Computed values

At the B3LYP level, CaCu5-type LaNi5 in P6/mmm shows an elastic constant C33 of 194 GPa, an elastic constant C44 of 47.2 GPa and an elastic constant C66 of 36.8 GPa. In experiments on LaNi5 (P6/mmm), the C33 is 230 GPa (hexagonal) and the C44 is 59.9 GPa (hexagonal).